Computed values

Task: estimate the r²SCAN+rVV10 + transition-state theory with a kT/h prefactor result for V_O near the SiO2/Si0.75Ge0.25(001) interface, Si0.75Ge0.25 strained to Si (0.9 Å into the Si0.75Ge0.25 from interface 1, total charge 0, reaction: Si-Si + H2O → Si-OH + H-Si) (remark: one path at one site in one model; the bonds that change differ from those named; not checked against measurements).
Answer: log10 of the zero-point-corrected reverse rate per second (at 125 °C) -6.3 and log10 of the zero-point-corrected reverse rate per second (at 400 °C) 1.8

Q: What does HISS + transition-state theory with a kT/h prefactor give for a near-interface O dangling bond (one Ge back-bond) in the GeO2/Ge(110) system (1.8 Å into the amorphous GeO2 from interface 1, total charge 0, reaction: O-H → bare O + H in a nearby bond) (remark: one path at one site in one model; the atom ends bonded to another, not bare; not checked against measurements)?
A: The log10 of the zero-point-corrected reverse rate per second (at 125 °C) is 1.9 and the log10 of the zero-point-corrected reverse rate per second (at 400 °C) is 6.6.